Calculated properties

TaNbAsP in Imm2, (010) surface, 3.4 Å film by optB88-vdW (remark: doubtful: it includes the strain energy of another functional's geometry) → surface energy σ 1.90 J m⁻²